Simulation summary

compound; space group; system; functional; result
Zr₂Ta₃NbN₂; P4mm; -; sX-LDA; near-Fermi-level density of states (DOS, window half-width ≈ 0.2 eV) 0.501 states/eV per atom
NbZrAl₄; F4̄3m; -; DFT (r2SCAN); "reflectivity at 589 nm 52.28 %; refractive index at 589 nm 3.708; optical constant k at λ = 589 nm 2.986; refractive index at 193 nm 1.292; optical constant k at λ = 193 nm 2.720"
Ru₂NiAl; Fm3̄m; +1% biaxial strain in the (001) plane; DFT (r2SCAN); "ρ 9.322 g/cm^3; average nearest-neighbour interatomic distance 2.554 angstrom; minimum first-shell distance around Ni 2.554 angstrom; longest Ni bond length in the first coordination shell 2.554 angstrom; lattice strain perpendicular to the (001) planes -1.247 %"
Sn₂Zn₂SeTe₃; R3̄m; -; PET-OMAD-S (machine-learned potential); wavenumber of the lowest-lying optical phonon at the Brillouin zone centre (negative if imaginary) -49.80 cm⁻¹